First-principles data

Zn5S2Se2Te in Imm2
functional: PET-MAD-S 1.6 (machine-learned potential)
G_Hill: 30.48 GPa
E_VRH: 78.70 GPa
Poisson's ratio (Hill): 0.291
polycrystalline longitudinal elastic wave velocity vl: 4.552 km/s
speed of sound (shear waves, polycrystal): 2.471 km/s
Debye temperature derived from elastic moduli: 290.7 K

TaIrAl in No. 189
functional: SevenNet-0 (machine-learned potential)
G_Hill: 34.51 GPa
E_VRH: 97.66 GPa
elastic constant C11: 242.5 GPa
elastic constant C12: 176.1 GPa
elastic constant C13: 174.9 GPa
elastic constant C33: 202.7 GPa

Cs2KInBr4 in No. 10
functional: DFT (PBEsol)
G_Hill: 6.34 GPa
E_VRH: 16.68 GPa
Poisson's ratio (Hill): 0.317
polycrystalline longitudinal elastic wave velocity vl: 2.488 km/s
speed of sound (shear waves, polycrystal): 1.289 km/s

BaSrZn4 in Immm
functional: PET-OMat-S (machine-learned potential)
G_Hill: 12.30 GPa
E_VRH: 32.46 GPa
Poisson's ratio (Hill): 0.319
polycrystalline longitudinal elastic wave velocity vl: 3.080 km/s
speed of sound (shear waves, polycrystal): 1.586 km/s
Debye temperature derived from elastic moduli: 175.1 K

AgGaS2 in No. 9
functional: DFT (r2SCAN)
G_Hill: 20.11 GPa
E_VRH: 54.96 GPa
Poisson's ratio (Hill): 0.367
polycrystalline longitudinal elastic wave velocity vl: 4.526 km/s
speed of sound (shear waves, polycrystal): 2.076 km/s
Debye temperature derived from elastic moduli: 250.4 K
expt.: AgGaS2 (I-42d): shear modulus = 19 GPa, Young's modulus = 52 GPa, Poisson's ratio = 0.37, Debye temperature = 255 K (T → 0 K)

LiBTiO4 in No. 82
functional: PET-OMat-S (machine-learned potential)
G_Hill: 41.62 GPa
E_VRH: 102.8 GPa
elastic constant C11: 111.4 GPa
elastic constant C12: 30.16 GPa
elastic constant C13: 46.32 GPa
elastic constant C33: 113.4 GPa

Pd5AgSe in No. 123
functional: DFT (PBEsol)
G_Hill: 48.73 GPa
E_VRH: 133.0 GPa
elastic constant C11: 208.6 GPa
elastic constant C12: 148.0 GPa
elastic constant C13: 136.7 GPa
elastic constant C33: 214.7 GPa

TaNbCo3Cu in No. 160
functional: SevenNet-l3i5 (machine-learned potential)
G_Hill: 61.62 GPa
E_VRH: 168.8 GPa
elastic constant C11: 320.8 GPa
elastic constant C12: 161.7 GPa
elastic constant C13: 165.3 GPa
elastic constant C33: 312.6 GPa

Cd7S2Te5 in No. 160
functional: Stillinger-Weber (force field)
G_Hill: 23.56 GPa
E_VRH: 60.57 GPa
elastic constant C11: 80.35 GPa
elastic constant C12: 31.63 GPa
elastic constant C13: 28.75 GPa
elastic constant C33: 84.99 GPa

NbRh2Zn in I4/mmm
functional: PET-OMat-S (machine-learned potential)
G_Hill: 69.94 GPa
E_VRH: 188.2 GPa
elastic constant C11: 256.0 GPa
elastic constant C12: 160.2 GPa
elastic constant C13: 184.1 GPa
elastic constant C33: 264.6 GPa

Mg2LaHgP3 in No. 194
functional: BEEF-vdW
G_Hill: 27.18 GPa
E_VRH: 70.65 GPa
elastic constant C11: 115.2 GPa
elastic constant C12: 47.77 GPa
elastic constant C13: 27.16 GPa
elastic constant C33: 99.98 GPa

Ba2AuBi in No. 225
functional: DFT (r2SCAN)
G_Hill: 16.35 GPa
E_VRH: 42.06 GPa
elastic constant C11: 64.83 GPa
elastic constant C12: 16.78 GPa
elastic constant C44: 12.58 GPa

TaNbMo2 in P4/mmm
functional: SevenNet-l3i5 (machine-learned potential)
G_Hill: 48.36 GPa
E_VRH: 135.4 GPa
elastic constant C11: 291.9 GPa
elastic constant C12: 194.2 GPa
elastic constant C13: 193.3 GPa
elastic constant C33: 290.5 GPa

Nb4Pt in No. 69
functional: PET-OMat-S (machine-learned potential)
G_Hill: 51.10 GPa
E_VRH: 140.3 GPa
Poisson's ratio (Hill): 0.373
polycrystalline longitudinal elastic wave velocity vl: 4.873 km/s
speed of sound (shear waves, polycrystal): 2.192 km/s
Debye temperature derived from elastic moduli: 282.4 K

Sr2PI in No. 164
functional: PET-OMat-S (machine-learned potential)
G_Hill: 12.23 GPa
E_VRH: 31.74 GPa
elastic constant C11: 52.70 GPa
elastic constant C12: 17.77 GPa
elastic constant C13: 8.68 GPa
elastic constant C33: 59.26 GPa

MgCd3HgSe5 in No. 160
functional: PET-OMat-S+D3(BJ) (machine-learned potential)
G_Hill: 14.14 GPa
E_VRH: 38.68 GPa
elastic constant C11: 72.79 GPa
elastic constant C12: 39.43 GPa
elastic constant C13: 34.90 GPa
elastic constant C33: 75.97 GPa